Computed values

According to LAK on r2SCAN geometries, a Zn atom (bonded to 4 O; 3.09 Å from the defect) at an O vacancy holding two H (charge 0; as two H on metals; the missing O was bonded to 3 Zn; nearest metals Zn at 1.6 Å, Zn at 2.1 Å, Zn at 2.3 Å, Zn at 3.1 Å and In at 3.7 Å) in InGaZnO$_{4}$ quenched into the amorphous state at 270 K ps⁻¹ (remark: such values missed their lab check; a learned potential made the glass) has a ⁶⁷Zn C_Q of 17.4 MHz.
According to PBEsol ΔSCF on r2SCAN+rVV10 geometries, a surface O atom (bonded to Si, and to C of the adsorbate; 0.2 Å below the adsorbate-free surface's top heavy atom) beside reacted MeCHO (inserted into a surface Si-O bond) on dehydrated a-SiO$_{2}$ (strained, exposed Si sites, 1.4 free OH nm⁻²) (at a coverage of 0.69/nm²) (remark: its lab check passed, but had no case like this; one small patch, and a learned potential made the glass; the surface is metastable, as it has a lower form; other products may be lower) has a binding energy E$_{b}$ of the oxygen 1s level with respect to the vacuum level of the surface without adsorbates (calibrated to one measured line) of 538.20 eV and an O 1s chemical shift referenced to the substrate's own O 1s line of 0.02 eV.